{"compound": "tetragonal Nb5Ga3 intermetallic", "space_group": "I4/mcm, No. 140", "system": "(321) surface", "method": "r2SCAN meta-GGA", "surface energy [J/m2]": 2.34}
{"compound": "orthorhombic barium zinc antimonide (BaZn2Sb2)", "space_group": "Pnma, No. 62", "system": "(201) surface", "method": "GGA-PBEsol", "surface energy [J/m2]": 0.53}